First-principles data

C₄O₂N₄S₂ [Pnnm, no. 58]; r²SCAN+D4; E_form 0.03 eV atom⁻¹
OsCrPb₂O₆ [Fm3̄m, no. 225]; DFT (r2SCAN); density ρ 10.29 g/cm³; formation energy with respect to competing phases 55 meV per atom; cohesive energy 4.92 eV atom⁻¹
NaPF₆ [R3, no. 146]; DFT (r2SCAN); density ρ 2.81 g/cm³; formation energy with respect to competing phases -124 meV per atom; cohesive energy 4.17 eV atom⁻¹ [observed: NaPF6 (cubic, Fm-3m): density = 2.505 g/cm³]
V₃CrO₈ [Cm, no. 8]; r²SCAN+U; net magnetization 0.42 Bohr magnetons per atom
Cs₃NiO₅C [P1̄, no. 2]; r²SCAN+U; E_form -1.65 eV atom⁻¹
hematite (Fe₂O₃), double counting: following, kelvin: 600; PBEsol+DMFT at 600 K with no U on the anions, paramagnetic; Eg (DMFT, paramagnetic) 2.9 eV; largest screened local moment along one axis from paramagnetic DMFT 4.6 μ_B; maximum instantaneous local moment along a single axis (DMFT) 4.64 μ_B [observed: Fe2O3 (hematite, R-3c): band gap = 2.2 eV (direct)]
PbAs2O6 [P-31m]; hybrid DFT (HSE06); calculated minimum direct band gap 4.39 eV; density ρ 6.59 g/cm³; formation energy with respect to competing phases -62 meV per atom [observed: density = 6.42 g/cm³ (288 K)]
NiSeO₃ [Pnma, no. 62]; DFT-PBE; density ρ 5.49 g/cm³; formation energy with respect to competing phases 35 meV per atom; cohesive energy 4.06 eV atom⁻¹